First-principles data

Q: What does DFT (r2SCAN) give for a Cu substitutional on Sn in Ge5 Se1 Sn1 Te5 [P1] (1-in-4 replacement) (remark: doubtful)?
A: The ΔE_sub is 0.54 eV.

Q: What does SCAN+rVV10 give for Ag8 Y1 (110) [I4/mmm] (slab thickness = 12.4 Å)?
A: The N(E) within ~0.2 eV of E_F is 0.423 states/eV per atom.